Computed values

According to r2SCAN meta-GGA, hexagonal MgNi₆Sn₆ (P6/mmm) has a permittivity at 633 nm (ε1) of 0.38 and a permittivity at 633 nm (ε2) of 19.
At the r2SCAN meta-GGA level, tetragonal MgPd₆Pt₂ (P4₂/mnm) shows a permittivity at 633 nm (ε1) of -15 and a permittivity at 633 nm (ε2) of 19.
At the r2SCAN meta-GGA level, Sc6NS2 (P21/c) shows a permittivity at 633 nm (ε1) of -0.76 and a permittivity at 633 nm (ε2) of 12.
At the r2SCAN meta-GGA level, rhombohedral SrNiSi₂ (R3̄m) shows a permittivity at 633 nm (ε1) of 1.6 and a permittivity at 633 nm (ε2) of 9.7.
At the r2SCAN meta-GGA level, hexagonal Mg₃Al (P6₃/mmc) shows a permittivity at 633 nm (ε1) of -32 and a permittivity at 633 nm (ε2) of 19.
At the r2SCAN meta-GGA level, Ba2Mg5In5 (Pmmm) shows a permittivity at 633 nm (ε1) of -12 and a permittivity at 633 nm (ε2) of 19.
At the r2SCAN meta-GGA level, hexagonal Hf₆ZnBi₂ (P6̄2m) shows a permittivity at 633 nm (ε1) of 5.1 and a permittivity at 633 nm (ε2) of 23.
According to r2SCAN meta-GGA, DyPt2Ge2 (I4/mmm) has a permittivity at 633 nm (ε1) of -3.4 and a permittivity at 633 nm (ε2) of 9.8.
According to r2SCAN meta-GGA, hexagonal ZrRuAs has a permittivity at 633 nm (ε1) of 12 and a permittivity at 633 nm (ε2) of 24.
At the r2SCAN meta-GGA level, BiPt3O8 (P63mc) shows a permittivity at 633 nm (ε1) of 6.1 and a permittivity at 633 nm (ε2) of 1.2.
At the r2SCAN meta-GGA level, orthorhombic YAsS (Pnma) shows a permittivity at 633 nm (ε1) of 1.9 and a permittivity at 633 nm (ε2) of 18.
At the r2SCAN meta-GGA level, orthorhombic Y₃Mg₄Au₄ (Immm) shows a permittivity at 633 nm (ε1) of -8.5 and a permittivity at 633 nm (ε2) of 15.